Ti<sub>4</sub>OsBi<sub>2</sub> in I4/mcm; r2SCAN meta-GGA; net magnetic moment μ 0.00 μB per atom
Zr5TaC6 in C2/m; r2SCAN meta-GGA; net magnetic moment μ 0.00 μB per atom